Calculated properties

Calculations on the recoil ejection of TiCl from the surface of pristine TiN(100) after an uptake of 8.4 Cl atoms nm⁻² (individual trajectory after a 10.87 eV surface-normal kick toward the vacuum on TiCl as a whole, linked to the slab by 5 Ti–N bonds, its Ti located 2.21 Å below the uppermost atom, 0.71 nm² cell at 0 K) with r2SCAN molecular dynamics yield an outward normal displacement Δz of TiCl at 89.16 fs of 3.57 angstrom, an outward normal displacement Δz of TiCl at 105.13 fs of 4.08 angstrom, an outward normal displacement Δz of TiCl at 121.13 fs of 4.53 angstrom, an outward normal displacement Δz of TiCl at 140.78 fs of 5.00 angstrom, an outward normal displacement Δz of TiCl at 166.04 fs of 5.51 angstrom and an outward normal displacement Δz of TiCl at 194.11 fs of 6.01 angstrom.